Simulation summary

Calculations on a two-dimensional crystal of FeCl2 with r2SCAN meta-GGA yield a work function of 5.42 eV.
With rev-vdW-DF2, we obtain for a two-dimensional crystal of InSb2Te4 a work function of 4.85 eV.
Calculations on a two-dimensional crystal of Ni3GaTe2 with r2SCAN+rVV10 yield a work function of 4.39 eV.
Calculations on a sheet of TaS2 (two layers, parallel, S over a hollow) with rev-vdW-DF2 yield a work function of 6.15 eV.
Calculations on a two-dimensional crystal of SnZnS2 (two layers, turned 180°, S over a hollow) with HSE06 hybrid DFT (remark: doubtful) yield a work function of 3.15 eV.
Calculations on a two-dimensional crystal of Mn2SSe2 (two layers, parallel, Se over S) with rVV10 yield a work function of 5.42 eV.
Calculations on a two-dimensional crystal of GeSb2Se4 (two layers, parallel, Se over Se) with r2SCAN+rVV10 (remark: doubtful: the k-mesh, or the interpolation on it, may be too coarse) yield a work function of 5.65 eV.
With MS-B86bl, we obtain for a sheet of Ni3GeTe2 a work function of 4.21 eV.
Calculations on a sheet of SnGeTe2 (two layers, parallel, Sn over a deeper Te) with rev-vdW-DF2 (remark: doubtful) yield a work function of 5.14 eV.
With MVS, we obtain for a two-dimensional crystal of Ni2AsSe2 (two layers, turned 180°, Se over As) a work function of 5.67 eV.
Calculations on a two-dimensional crystal of Ni2SnTe2 with DFT-LDA yield a work function of 5.16 eV.